First-principles data

## lanthanum nickel oxide La2NiO4 (I4/mmm)
r²SCAN results
magnetic moment: 0.00 μB/atom

## BeHgSi2P4 (I-4)
r²SCAN results
magnetic moment: 0.00 μB/atom

## Lu4GeSe3 (I4/mmm)
r2SCAN+rVV10 results
magnetic moment: 0.00 μB/atom

## D03 Fe3Ga (Fm-3m)
r²SCAN results
magnetic moment: 1.92 μB/atom

## intermetallic La2Zn3Ga5 (Ibam)
r²SCAN results
magnetic moment: 0.00 μB/atom

## intermetallic Zr4CoAg (P4/mmm)
r²SCAN results
remark: the magnetic order is undecided
magnetic moment: 0.00 μB/atom

## Be2Ge2AsP3 (C2)
HSE06 results
magnetic moment: 0.00 μB/atom

## indium tin oxide In4Sn3O12 (P-1)
r2SCAN+rVV10 results
magnetic moment: 0.00 μB/atom

## Ca2Sb2O5 (P21/m)
HSE06 results
magnetic moment: 0.00 μB/atom

## intermetallic Sr6Ca7 (R-3m)
r²SCAN results
magnetic moment: 0.02 μB/atom

## MnNiP2 (Pmc21)
r2SCAN+rVV10 results
magnetic moment: 0.00 μB/atom

## Y2SnSe (Cmcm)
r²SCAN results
magnetic moment: 0.00 μB/atom